Simulation summary

According to LAK on r²SCAN geometries, the 24 Zn atoms in amorphous InGaZnO4 (cooled at 3 K/ps) (defect-free, quenched sample 8) (remark: such values missed their lab check; a learned potential made the glass) has an average magnitude of the ⁶⁷Zn quadrupole coupling constant C_Q over all Zn atoms of 21.5 MHz, a mean absolute ⁶⁷Zn quadrupolar coupling constant C_Q over the 16 sites coordinated by 4 O atoms of 22.8 MHz and a mean absolute ⁶⁷Zn quadrupolar coupling constant C_Q over the 7 sites coordinated by 5 O atoms of 19.8 MHz.